First-principles data

r2SCAN meta-GGA predicts that Nd6CdSi2S14 (space group P3) has a volume of 22.7 Å³ per atom.